First-principles data

crystal & symmetry & case & method & volume per atom [A^3/atom] \\
\hline
CoO$_3$Ru & Pmn2$_1$ & - & r2SCAN+U & 11.0 \\
ClLaOs & P-3m1 & - & r2SCAN+rVV10 & 26.9 \\
LiRh$_4$Sb$_4$V$_3$ & P-43m & - & r2SCAN meta-GGA & 18.3 \\
CaK$_3$Te$_7$Y$_3$ & R3m & - & r2SCAN+rVV10 & 34.8 \\
O$_5$Y$_4$ & C2/m & - & r2SCAN meta-GGA & 15.8 \\
LaYGa2O6 & Pmc21 & - & r2SCAN meta-GGA & 11.5 \\
Ga3Bi5 & P21/m & - & r2SCAN+rVV10 & 29.1 \\
AuSb4P5 & P-1 & - & r2SCAN+rVV10 & 24.1 \\
Zn5N3 & P-3m1 & - & r2SCAN meta-GGA & 13.2 \\
Zr2SnS6 & C2/m & - & r2SCAN+rVV10 & 24.3 \\
AlPtSe$_4$Tl & P-1 & treated as non-magnetic & r2SCAN+rVV10 & 25.4 \\
clinopyroxene Ge$_2$MnO$_6$Sr & - & - & r2SCAN+U & 13.1 \\